We ran rev-vdW-DF2 on Ir(CH₂CH)(ads) → Ir(ads) + CH₂CH(ads) on Ir(100) (remark: this method puts whole depositions too far uphill) and found that its reaction energy (each species adsorbed separately) is -0.22 eV.